Simulation summary

[r2SCAN] La4Mg7Si6 (C2/m): nearest neighbours (Mg–Si) = 2.61 Å, nearest neighbours (La–Si) = 3.13 Å